{"compound": "BiLaO₆Sc₂", "space_group": "I-42m, #121", "method": "GGA-PBEsol", "mass density [g/cm^3]": 6.863, "average nearest-neighbor distance [Å]": 2.137, "unit-cell parameter a [Å]": 5.645, "lattice parameter c [Å]": 8.107, "⟨dNN⟩ (Bi site, 4-fold coordination) [Å]": 2.434}
{"compound": "Cu₃Ni₃Sb₂", "space_group": "Pmm2, #25", "method": "r2SCAN meta-GGA", "mass density [g/cm^3]": 9.471, "average nearest-neighbor distance [Å]": 2.594, "unit-cell parameter a [Å]": 4.238, "lattice constant b [Å]": 5.406, "lattice parameter c [Å]": 4.670, "⟨dNN⟩ (Sb site, 12-fold coordination) [Å]": 2.677}
{"compound": "AgBiS₂", "space_group": "R-3m, #166", "method": "r2SCAN meta-GGA", "mass density [g/cm^3]": 7.116, "average nearest-neighbor distance [Å]": 2.799, "unit-cell parameter a [Å]": 4.027, "lattice parameter c [Å]": 18.99, "⟨dNN⟩ (Ag site, 6-fold coordination) [Å]": 2.785, "experiment": "a = 4.07, c = 19.06 Å (β, matildite); AgBiS2 (matildite, P-3m1): density 6.9 g/cm³ (specific gravity of mineral)"}
{"compound": "zinc-blende BP", "space_group": "F-43m", "method": "GGA-PBEsol", "mass density [g/cm^3]": 3.005, "average nearest-neighbor distance [Å]": 1.957, "unit-cell parameter a [Å]": 4.520, "⟨dNN⟩ (B site, 4-fold coordination) [Å]": 1.957, "experiment": "density 2.97 g/cm³ (sphalerite, theoretical (X-ray) density), a = 4.537 Å (zinc blende)"}